reaction Ti(N(CH3)2)2(NH2)* → Ti(N(CH3)2)2(NH)* + H* on N/Ti-terminated TiN(100) / RPBE//rev-vdW-DF2 / forward activation barrier from the adsorbed reactant 0.72 eV
elementary step Ta(NH3)Br5* → Ta(NH3)Br4* + Br* on the N-terminated (10-11) surface of ε-phase TaN / rev-vdW-DF2 (remark: this method missed its lab check; the saddle is mainly another motion than the bond's breaking) / forward activation barrier from the adsorbed reactant 0.07 eV
reaction Al(CH3CH(CH2)CH3)I2* → AlI2* + CH3CH(CH2)CH3* on Al-terminated θ-CuAl2(001) / rev-vdW-DF2 (remark: this method missed its lab check) / forward activation barrier from the adsorbed reactant 0.83 eV / transition-state energy relative to the gas-phase reactant -1.27 eV
the reaction Ir(CH2CHCHCH2)(Cp)* → Ir(CH2CHCCH2)(Cp)* + H* on Ir(211) / RPBE//rev-vdW-DF2 (remark: the barrier may be far too high, as the path may not begin at the reactant's lowest pose) / forward activation barrier from the adsorbed reactant 0.27 eV / transition-state energy relative to the gas-phase reactant -1.57 eV
CH2N(ads) → HCN(ads) + H(ads) on the Mo(321) surface / r2SCAN+rVV10//rev-vdW-DF2 (remark: the same calculation in rev-vdW-DF2 missed its lab check) / forward activation barrier from the adsorbed reactant 0.70 eV
COOH* → CO2* + H* on Ru(0001) already carrying 11.8 × 10¹⁴ O adatoms/cm², 1.02 nm² cell / RPBE//rev-vdW-DF2 / forward activation barrier from the adsorbed reactant 1.50 eV / activation barrier for the back reaction starting from separately adsorbed products 2.23 eV
the reaction SiH3OC(CH3)(CHC(CH3)(O))* → acac* + SiH3* on Ni/Si-terminated NiSi(111), acac: acetylacetonate / optB88-vdW//rev-vdW-DF2 (remark: the same calculation in rev-vdW-DF2 missed its lab check; a lower, chelated state may have been missed) / forward activation barrier from the adsorbed reactant 0.45 eV
decomposition step of surface-bound cyclic C(CCHO)CCHCHCH to cyclic C(CCO)CCHCHCH plus adsorbed H on Rh(211) / RPBE//rev-vdW-DF2 / forward activation barrier from the adsorbed reactant 0.74 eV
the reaction SiHI3* → SiI3* + H* on Si-terminated tetragonal MoSi2(112) / r2SCAN+rVV10//rev-vdW-DF2 (remark: the same calculation in rev-vdW-DF2 missed its lab check; a pose with a barely broken bond is lower; further bonds break past the saddle) / forward activation barrier from the adsorbed reactant 0.32 eV
decomposition of SiH2I2* into SiH2I* and I* over Si/Ti-terminated TiSi2(131) in the C54 phase (lattice constants ordered a < b < c) / RPBE//rev-vdW-DF2 (remark: an adsorbate has partly split; it probably has a faster way to split) / forward activation barrier from the adsorbed reactant 0.07 eV
the reaction AlH3* → AlH2* + H* on Al/Co-terminated CoAl(110) / RPBE//rev-vdW-DF2 / forward activation barrier from the adsorbed reactant 0.01 eV / transition-state energy relative to the gas-phase reactant -3.10 eV
fragmentation of surface-bound Al(N(CH3)2)3Cl into Al(N(CH3)2)2Cl and N(CH3)2 adsorbates on the (110) face of RhAl with a mixed aluminum–rhodium top layer / RPBE//rev-vdW-DF2 (remark: the barrier may be too low, as DFT didn't follow the whole path) / forward activation barrier from the adsorbed reactant 0.81 eV
CH2NH* -> CH2N* + H* on δ-Ni2Si(100) with Ni termination, in the b < a < c setting / optB88-vdW//rev-vdW-DF2 (remark: the same calculation in rev-vdW-DF2 missed its lab check) / forward activation barrier from the adsorbed reactant 1.29 eV / transition-state energy relative to the gas-phase reactant -0.19 eV
the reaction CH3NC(CH3)(O)NCH3* → Me-amd* + O* on Ni(111), Me-amd: N,N'-dimethylacetamidinate / optB88-vdW//rev-vdW-DF2 (remark: the same calculation in rev-vdW-DF2 missed its lab check) / forward activation barrier from the adsorbed reactant 0.36 eV
the reaction cyclo[C(CH2CH3)CH2CH2CH2CH2]* → cyclo[C(CH2CH3)CH2CH2CH2CH]* + H* on Si-terminated NiSi2(111) / rev-vdW-DF2 (remark: this method missed its lab check) / forward activation barrier from the adsorbed reactant 1.47 eV
SiCl2N(C(CH3)(NCH3))(CH3)* → Me-amd* + SiCl2* on the Co/Si-terminated CoSi(100) surface, Me-amd: N,N'-dimethylacetamidinate / RPBE//rev-vdW-DF2 / forward activation barrier from the adsorbed reactant 0.59 eV
C2H4* → CH2CH* + H* step on the Si-terminated PtSi(011) slab (axes b < a < c) / r2SCAN+rVV10//rev-vdW-DF2 (remark: the same calculation in rev-vdW-DF2 missed its lab check) / forward activation barrier from the adsorbed reactant 1.75 eV / transition-state energy relative to the gas-phase reactant -0.39 eV
reaction AlH3(N(CH3)3)* → AlH2(N(CH3)3)* + H* on Al-terminated RuAl(100) precovered with 14.9 Al per nm², 1.07 nm² cell / optB88-vdW//rev-vdW-DF2 (remark: the same calculation in rev-vdW-DF2 missed its lab check on clean surfaces' barriers; a bond is so stretched that an adsorbate may be little more than its pieces; an adsorbed state may be short-lived; the layer is metastable) / forward activation barrier from the adsorbed reactant 0.19 eV